Calculated properties

The band of the wag of NH2 bonded to two Hf (2 modes per cell) at the reacting site after the step N-H* + HfCl4 → N-HfCl3* + HCl on aminated m-HfO2(001) (bridging NH2: 3.8 nm⁻², bridging OH: 3.8 nm⁻²) (1.1 nm² surface cell) was studied in PBEsol (remark: such values missed their lab check in r2SCAN+rVV10; the product may have lower forms), where its intensity-weighted average harmonic wavenumber equals 770 1/cm.
Within rev-vdW-DF2, the band of the Hf-N stretch of N bonded to two C, Ge and Hf (mixed with the skeletal bend at N bonded to two C, Ge and Hf; skeletal bend at Ge bonded to three Ge and N; one mode per cell) at the reacting site after the step Hf(NMe2)4 → Hf(NMe2)3* + NMe2* on clean germanium (100) surface with p(2×2) dimer buckling (1.3 nm² surface cell) (remark: the product may have lower forms) is found to have a harmonic vibrational frequency of 474 1/cm.
Within r2SCAN+rVV10, the band of the rock of CH3 bonded to C (mixed with the C-C stretch of CH3 bonded to C; rock of CH2 bonded to C and N; the 2nd highest in wavenumber of 7 such; 6 modes per cell) at the reacting site after the step O-H* + Hf(NEt2)4 → O-Hf(NEt2)3* + HNEt2 on α-cristobalite SiO2(101) with 4.9 single silanols per nm² (1.6 nm² cell) (remark: such values missed their lab check in r2SCAN+rVV10; the product may have lower forms) is found to have an intensity-weighted average harmonic wavenumber of 1091 1/cm.
The band of the umbrella of CH3 bonded to C (one mode per cell) at the reacting site after the step N-H* + Si(nPr)(OMe)3 → N-Si(nPr)(OMe)2* + MeOH on β-Si3N4(0001) covered with NH2 (6.0 nm⁻²) and NH (6.0 nm⁻²) (1.5 nm² surface cell) was studied in r2SCAN+rVV10 (remark: such values missed their lab check in r2SCAN+rVV10; the product may have lower forms), where its harmonic vibrational frequency equals 1387 1/cm.
Within PBEsol at r2SCAN's lattice, substitutional B on the Si site neighboring substitutional P on the Si site (B_Si–P_Si) in 4H-SiC (4H polytype, charge 0, Cs symmetry, local vibrational mode: the highest of 3 found about its light atoms, mostly of atoms other than the defect's P and B, in a phonon gap) (remark: its lab check passed, but had no case like this; the defect has a further local mode, which wasn't calculated) is found to have a harmonic frequency of 711 1/cm.
The band of the skeletal bend at Si bonded to three F and two Ru (mixed with the symmetric Ru-Si stretch of Si bonded to three F and two Ru; the higher in wavenumber of 2 such; one mode per cell) at the reacting site before the step F* + SiF3* → SiF4 (earlier: SiF4 dissociates at its bond to F) on bare ruthenium (0001) substrate (1.0 nm² surface cell) was studied in r2SCAN+rVV10 (remark: such values missed their lab check in r2SCAN+rVV10), where its harmonic vibrational frequency equals 444 1/cm.
The band of the umbrella of CH3 bonded to Al (2 modes per cell) at the reacting site before the step O-H* + O-AlMe2* → (O)2AlMe* + CH4 (earlier: AlMe3 monomer binds at O-H and loses Me as CH4) on amorphous InGaZnO4 with 6.9 OH per nm² (1.2 nm² cell) was studied in rev-vdW-DF2 (remark: such values missed their lab check in r2SCAN+rVV10; one small patch, and a learned potential made the glass), where its intensity-weighted average harmonic wavenumber equals 1164 1/cm.
Substitutional N on the O site neighboring substitutional P on the Si site (N_O–P_Si) in zircon-type ZrSiO4 (charge 0, Cs symmetry, local vibrational mode: the 2nd highest of 2, in a phonon gap) was studied in HSE06 at r2SCAN's lattice (remark: its lab check passed, but had no case like this; may lie within the host's longitudinal optical band), where its harmonic frequency equals 704 1/cm.
The band of the rock of GeH3 bonded to Ge (mixed with the motion of the slab's own bonds; one mode per cell) at the reacting site after the step Ge2H6(g) → Ge2H5* + H* (at two bonded surface atoms (bare Si and bare Si)) on otherwise H-covered Si(110) (1.3 nm² cell) was studied in r2SCAN+rVV10 (remark: the product may have lower forms), where its harmonic vibrational frequency equals 449 1/cm.
The band of the antisymmetric As-H stretch of AsH2 bonded to Si (one mode per cell) at the reacting site after the step AsH3(g) → AsH2* + H* (at the two atoms of one dimer (bare Si and bare Si)) on bare Si0.75Ge0.25(001)-2×1 (2.4 nm² surface cell) was studied in PBEsol (remark: the product may have lower forms), where its harmonic vibrational frequency equals 2070 1/cm.
Substitutional C on the O site neighboring substitutional Zn on the Al site (C_O–Zn_Al) in alpha-Al2O3 (space group R-3c, #167) (charge +1, C1 symmetry, local vibrational mode: the only one) was studied in HSE06 at r2SCAN's lattice (remark: its lab check passed, but had no case like this; may lie within the host's longitudinal optical band), where its harmonic frequency equals 947 1/cm.
The band of the C-H stretch of CH bonded to two C and Ta (one mode per cell) at the reacting site after the step RuCp2 → Ru(C5H5)* + C5H5* on bare tantalum (110) substrate (1.2 nm² surface cell) was studied in rev-vdW-DF2 (remark: such values missed their lab check in r2SCAN+rVV10; the product may have lower forms), where its harmonic vibrational frequency equals 3108 1/cm.
Within r²SCAN, substitutional C on the B site neighboring N on the B site (C_B–N_B) in h-BN (at the measured lattice, charge -1, C1 symmetry, local vibrational mode: the only one, mainly a stretch of N-C) (remark: the structure may be metastable in r2SCAN; may lie within the host's longitudinal optical band) is found to have a harmonic frequency of 1592 1/cm, a harmonic vibrational wavenumber after ¹²C → ¹³C isotopic substitution of the defect's C of 1563 1/cm and a mode wavenumber in the harmonic approximation (one N 1.28 Å from the defect's C labelled as ¹⁵N rather than ¹⁴N) of 1575 1/cm.
Substitutional Cl on the S site neighboring interstitial H (Cl_S–H_i) in cubic ZnS (charge 0, C2v symmetry, local vibrational mode: the highest of 4, an asymmetric Zn-H-Zn stretch) was studied in HSE06 at r2SCAN's lattice (remark: rough, as the stretch pulls hard on its neighbours), where its vibrational wavenumber in the harmonic approximation using a cell with 64 sites and a single k point equals 1649 1/cm.
Within rev-vdW-DF2, the band of the bend of CH bonded to two C and Mo (mixed with the C-C stretch of CH bonded to two C and Mo; bend of CH bonded to two C and two Mo; the highest in wavenumber of 3 such; one mode per cell) at the reacting site after the step C5H5* → C5H4* + H* (earlier: Cp is adsorbed alone) on bare molybdenum (110) substrate (1.1 nm² surface cell) (remark: such values missed their lab check in r2SCAN+rVV10; the product may have lower forms) is found to have a harmonic vibrational frequency of 1348 1/cm.
Substitutional O on the F site neighboring substitutional O on the F site (O_F–O_F) in fluorite CaF2 (charge 0, D2h symmetry, local vibrational mode: the 3rd highest of 3) was studied in HSE06 at r2SCAN's lattice (remark: may lie within the host's longitudinal optical band), where its harmonic frequency equals 456 1/cm.
Substitutional Si on the La site neighboring interstitial H (Si_La–H_i) in hexagonal La2O3 (space group P-3m1, #164) (charge -2, C1 symmetry, local vibrational mode: the highest of 5) was studied in HSE06 at r2SCAN's lattice (remark: the structure may be metastable in r2SCAN), where its harmonic frequency equals 1087 1/cm.
Substitutional Cd on the In site neighboring P on the In site (Cd_In–P_In) in InP (charge +1, Cs symmetry, local vibrational mode: the 7th highest of 9 found about its light atoms, in a phonon gap) was studied in r²SCAN (remark: its lab check passed, but had no case like this; further local modes may be missing), where its harmonic frequency equals 193 1/cm.
Substitutional P on the Si site neighboring a Hf vacancy (P_Si–V_Hf) in HfSiO4 (space group I41/amd, #141) (charge -3, C2v symmetry, local vibrational mode: the 2nd highest of 2) was studied in HSE06 at r2SCAN's lattice (remark: its lab check passed, but had no case like this; may lie within the host's longitudinal optical band), where its harmonic frequency equals 1161 1/cm.
Within PBEsol, the band of the symmetric Mo-O stretch of O bonded to Mo (one mode per cell) at the reacting site after the step N-H* + MoO2Cl2 → N-MoO2Cl* + HCl on TiN(111) with a full layer of NH in place of the next N layer (0.9 nm² surface cell) (remark: such values missed their lab check in r2SCAN+rVV10; an idealized termination; the product may have lower forms) is found to have a harmonic vibrational frequency of 943 1/cm.
Substitutional B on the Ga site neighboring substitutional Te on the As site (B_Ga–Te_As) in GaAs (charge +1, C3v symmetry, local vibrational mode: the highest of 2, 2-fold degenerate) was studied in r²SCAN, where its harmonic frequency equals 521 1/cm, its vibrational wavenumber in the harmonic approximation using a cell with 64 sites and a single k point equals 537 1/cm and its harmonic LVM frequency for ¹⁰B instead of ¹¹B at the defect B site equals 545 1/cm.